Simulation summary

MnSnSe4 (C2/m)
functional: HSE06
calculated band gap: 0.00 eV